Q: What does PBE give for a sheet of CuSnO2 (-1.5% biaxial strain in its plane) (remark: doubtful)?
A: The density of states within about 0.2 eV of the Fermi level is 0.237 states/eV per atom and the mean in-plane stress, positive in tension is -1.706 N/m.